Formula & System & Method & in-plane ⟨Y$_{2D}$⟩ [N/m] \\
\hline
MgZnCl4 & sheet & DFT-PBE & 39.00 \\
MoW2S6 & sheet & DFT-PBEsol & 143.2 \\
MgH$_{2}$O$_{2}$ & 2D sheet & MACE-MPA-0 (machine-learned potential) & 68.19 \\
P & 2D sheet & DFT (LDA) & 84.38 \\
MoSSe & 2D sheet & PET-OMAD-S (machine-learned potential) & 112.3 \\
In2TeSe & sheet & PET-OMat-S (machine-learned potential) & 41.59 \\
PbS & 2D sheet & PET-MAD-S 1.6 (machine-learned potential) & 47.94 \\
PbBr2 & sheet & optB88-vdW & 14.20 \\